| Compound | Case | Method | μe (AMSET, 300 K, second-best axis) [cm²/(V s)] | Polar optical phonon (POP) fraction of intrinsic electron scattering at room temperature [%] | 1/τ_POP (electrons, pure crystal, 300 K) [per ps] | Electron mobility at n = 10¹⁹ cm⁻³ and 300 K (AMSET) [cm²/(V s)] | Electrical conductivity at an electron concentration of 10¹⁹ cm⁻³ and 300 K (AMSET) [S/cm] | Maximum n-type power factor along the best axis at room temperature (AMSET) [μW/(cm K²)] |
|---|---|---|---|---|---|---|---|---|
| chalcopyrite zinc germanium nitride | temperature: 300, carriers: electrons, doping: 19 | r²SCAN | 1183 | 87 | 6.3 | 323 | 517 | 5.9 |